When scrutinyite (plumbic oxide) is calculated with r²SCAN+rVV10, the total magnetic moment per atom is 0.00 μB/atom.
We ran DFT (r2SCAN) on ScGeTe in P4/nmm, no. 129 and found that its total magnetic moment per atom is 0.00 μB/atom.
We ran DFT (r2SCAN) on YPt₃B in P4mm, no. 99 and found that its total magnetic moment per atom is 0.00 μB/atom.
When Si₃C₄ in Pna2₁, no. 33 is calculated with DFT (r2SCAN), the total magnetic moment per atom is 0.00 μB/atom.
When AgAl₃Sb₂Te₂ in P-4m2, no. 115 is calculated with r²SCAN+rVV10, the total magnetic moment per atom is 0.00 μB/atom.
We ran r²SCAN+U on CoAl₂BO₆ in Pnma, no. 62 and found that its total magnetic moment per atom is 0.00 μB/atom.
We ran r²SCAN+rVV10 on CoNi₂Pt₂ in C2/m, no. 12 and found that its total magnetic moment per atom is 0.86 μB/atom.
When Li2NdAgBi in P4/nmm is calculated with DFT (r2SCAN) (remark: 4f moments left out), the total magnetic moment per atom is 0.00 μB/atom.